First-principles data

crystal; space group; functional; ΔH_f [eV/atom]
Na7LiPt8As8S16; P1; rev-vdW-DF2; -0.65
monoclinic Ba2SrAl2As2P2; #15; r²SCAN; -1.21
tetragonal SnPBr; #76; r2SCAN+rVV10; -0.38
triclinic Lu2Mn3O6; #2; r²SCAN; -2.68
Mg2SnSiP4; Pc; r2SCAN+rVV10; -0.46
RuSeS; P213; r²SCAN; -0.60
orthorhombic CoNiZnGa5; #31; r2SCAN+rVV10; -0.21
rhombohedral Mg4InTe30O65; #148; r²SCAN; -1.24
rhombohedral SrPbSe2; #166; r2SCAN+rVV10; -1.51
tetragonal Zr3Os2Cd2; #139; PBEsol; -0.34
hexagonal LaZn3N3; #194; r²SCAN; -0.47
monoclinic LuZrF7; #4; r²SCAN; -4.18
monoclinic SrTeO3 (strontium tellurite); #14; r2SCAN+rVV10; -2.17
monoclinic Au2SiO3; #15; r²SCAN; -1.40
Ag4TeO5; C2/c; r2SCAN+rVV10; -0.58
tetragonal SmZnAsO; #129; HSE06; -1.95
rhombohedral MgZnAl4O8; #166; r²SCAN; -3.08
hexagonal ErZnAl; #186; r²SCAN; -0.53
tetragonal Cs2Rb6K6Si4Te3F24; #107; r²SCAN; -2.98
Mg16PdTi15O48; R3; r²SCAN; -3.11
rhombohedral LiTa3C2S2; #166; r²SCAN; -1.04
trigonal Hf2N (dihafnium nitride); #164; r²SCAN; -1.36
tetragonal Ba11Ir4O24; #88; r²SCAN; -2.17
monoclinic LuWO5; #15; HSE06; -2.40